Simulation summary

RPBE on r2SCAN geometries gives vacancy-assisted Os migration in HfC [Fm-3m] (on C's site, paired with a vacancy of C) (remark: not checked against measurements; activation energies built on it missed their lab check) a migration barrier in all three dimensions of 2.49 eV and a highest saddle-point energy for solute jumps, relative to the most stable solute–vacancy pair of 0.57 eV.